Task: estimate the r2SCAN+rVV10 result for Ho-substituted Pbca HfO₂ (antipolar orthorhombic), Ho/(all cations) = 12.5%, compensating O vacancy site fraction = 3.12% (cell and ions relaxed to zero stress, single Hf₂₈Ho₄O₆₂ SQS cell).
Answer: effective coordination number (ECN) of Ho 6.7, average bond length of Ho 2.283 Å, effective coordination number (ECN) of Hf 6.6, average bond length of Hf 2.126 Å, effective coordination number (ECN) of O 3.4 and average bond length of O 2.137 Å